Computed values

r²SCAN+rVV10 with HSE06 band edges predicts that N on Se's site in K2GeSe3 (space group P-1) (site 2i at 0.28 0.96 0.47) has an emission FWHM at room temperature for electron capture in charge state 0 of 0.46 eV.

r²SCAN with HSE06 band edges gives Ga on Ge's site in BaGeF6 (space group R-3m) (in the growth that favours it most) (remark: further charges may be stable) a formation energy at the VBM for charge state 0 of 0.75 eV and a formation energy at the VBM for charge state -1 of 3.45 eV.

r²SCAN+rVV10 predicts that a (103)-oriented surface of Ag3InGa2Se6 (space group I-4, No. 82) (terminated by 3 Ag over Se and, on the other side, terminated by 3 Se over In2Ga) has a mean surface energy γ of 0.48 J m⁻² and a tensile surface stress averaged over both faces and all in-plane directions of 0.1 N/m.

r²SCAN+U+rVV10 predicts that a (001)-oriented surface of cesium tetrabromomanganate (space group Pnma, No. 62) (terminated by Cs over 2 Br) has a surface energy per unit area of 0.15 J m⁻².

HSE06 gives ThS2Cl2 (space group C2/m, No. 12) a theoretical monolayer band gap of 3.39 eV.

r²SCAN+U gives a (110)-oriented surface of Sr3Fe2WO9 (space group C2/m, No. 12) (terminated by a half layer of Fe over O (out of SrO3), a half layer of Fe, SrO2 (out of SrO3), a half layer of Fe and SrO) a Fe magnetic moment (topmost sites, within atomic spheres) of 3.42 μB.

r2SCAN predicts that Re migration by the vacancy mechanism in W (space group Im-3m) (bcc, on W's site, paired with a vacancy of W) (remark: The final single points moved r2SCAN's barrier by +0.27 eV, so it depends on the k-points, or on which electronic state a run finds) has a migration barrier for 3D percolation of 2.02 eV, a highest transition state energy for dopant hopping of 2.02 eV, a diffusion activation energy Q of 5.49 eV, a vacancy formation energy (Evf) of 3.67 eV and an Eb (solute–vacancy, positive = attractive) of 0.20 eV. In the lab, W (Im-3m) shows an activation energy of diffusion of 141 kcal/mol, or 6.11 eV (for Re, approximate value).

r2SCAN predicts that a (001)-oriented surface of LaCuZr2N4 (space group Cmcm, No. 63) (terminated by a half layer of LaCuN over N) has a Cu surface-atom displacement along the outward normal, referenced to the slab center of 0.01 Å, a N surface-atom displacement along the outward normal, referenced to the slab center of -0.03 Å and a La surface-atom displacement along the outward normal, referenced to the slab center of -0.31 Å.